Simulation summary

formula  space group  case  method  remark  result
Ir5Mn  Cmmm, no. 65  (010) face, 22.7 Å film  DFT (PBEsol)  -  work function Φ 5.43 eV
Al3Rh2Nb  -  (110) surface slab, about 8 Å thick (on the ordered crystal's own axes)  DFT (PBEsol)  -  work function Φ 4.59 eV
Ni6MgGe6  P6/mmm, no. 191  (10-11) face, 3.8 Å film  hybrid DFT (HSE06)  -  computed VBM–CBM gap 0.00 eV
Pd2Cu3AuPt2  Fmmm, no. 69  -  DFT (r2SCAN)  doubtful  alloy formation enthalpy from the I4/mmm parent compounds Pt2AuCu5 and Pt2AuPd5 -1.147 meV per atom
ZrHfB4  P6/mmm, no. 191  (11-20) face, 4.7 Å film  optB88-vdW  doubtful: it includes the strain energy of another functional's geometry  surface energy per unit area 3.57 J/m^2
Sr5BaS3I6  Cm, no. 8  -  rVV10  doubtful  electron band mass 0.86 m_0
PtTa  P4/nmm, no. 129  neutral platinum antisite on the tantalum site (Pt_Ta), 32-atom cell  DFT (r2SCAN)  -  electronic density of states near the Fermi level (within about 0.4 eV) 0.556 states/eV per atom
CsPbBr3 (cesium lead bromide)  Cmcm, no. 63  -  hybrid DFT (HSE06)  -  computed minimum direct energy gap 3.709 eV
Pb3S2Se  P21/m  (010) surface, 8.4 Å film  DFT (r2SCAN)  -  computed minimum direct energy gap 1.743 eV
Sn2Ir2Ba  Fddd, no. 70  (010) face, 11.5 Å film  hybrid DFT (HSE06)  doubtful: it includes the strain energy of another functional's geometry  surface energy per unit area 1.02 J/m^2
CuCo7  R-3m, no. 166  iron-on-cobalt substitution (Fe_Co) (site 4 of 4), 14.3% Fe  DFT (r2SCAN)  -  electronic density of states near the Fermi level (within about 0.4 eV) 0.730 states/eV per atom; electron spin polarization in an energy window around E_F -64.28 %; cell spin magnetic moment 13.65 μ_B; highest spin moment of any atom 2.840 μ_B
InAgP2Se6  P-31c, no. 163  two-dimensional crystal, 1 layer  r²SCAN+D3(BJ)  -  ΔE_f -0.25 eV/atom
Zn11HfMg  P-1, no. 2  -  DFT (r2SCAN)  -  electronic density of states near the Fermi level (within about 0.4 eV) 0.212 states/eV per atom
Al2NiCoIr2Zr2  P-4m2, no. 115  -  PET-OMat-S (machine-learned potential)  -  volume 15.3 Å^3/atom
Ga3Nb5  -  (101) surface slab, about 11 Å thick, with Ta for the outermost Nb  DFT (r2SCAN)  -  computed VBM–CBM gap 0.00 eV
Hf2IrRhCo2Ga2  P-4m2  -  DFT (r2SCAN)  -  total magnetic moment per atom 0.25 Bohr magnetons per atom
Ge3Si11C2  P1, no. 1  neutral silicon vacancy (V_Si) (site 6 of 11), 32-atom cell  DFT (r2SCAN)  -  electronic density of states near the Fermi level (within about 0.4 eV) 0.142 states/eV per atom
In4N3As  P3m1, no. 156  neutral nitrogen vacancy (V_N) (site 1 of 3), 32-atom cell, from the pure elements  vdW-DF3-opt2  -  E_form 1.07 eV
NbZrCN  Pmm2, no. 25  neutral niobium vacancy (V_Nb) (next to 4 C and 2 N), 32-atom cell, from the pure elements  DFT (PBEsol)  -  E_form 4.60 eV
Nb3Si2  P4/mbm, no. 127  strontium-on-niobium substitution (Sr_Nb) (6-fold site), 1 in 18  DFT (r2SCAN)  -  cell length a 6.777 Å; cell parameter along the c axis 3.559 Å; mean dopant–neighbour distance over the 6 closest atoms 2.791 Å; volumetric strain based on volume per atom 2.882 %
Na2MnSiO4  Pc  neutral Mn interstitial, 32-atom cell, from the pure elements  mBEEF  doubtful: it includes the strain energy of another functional's geometry  E_form 4.89 eV
Pt4Ti3Si4  C2/m, no. 12  tin-on-silicon substitution (Sn_Si) (next to 6 Pt and 3 Ti), 1 in 12  DFT (PBEsol)  -  ΔE_sub 1.80 eV
ε-indium monoselenide  -  magnesium-on-selenium substitution (Mg_Se) (site 1 of 2), 1 in 16  r²SCAN+rVV10  -  cell length a 4.023 Å; cell parameter along the c axis 16.50 Å; mean dopant–neighbour distance over the 3 closest atoms 2.893 Å; volumetric strain based on volume per atom -1.783 %
B2 cobalt aluminide  -  nickel-on-cobalt substitution (Ni_Co), 1 in 16  AM05  doubtful: it includes the strain energy of another functional's geometry  ΔE_sub 0.07 eV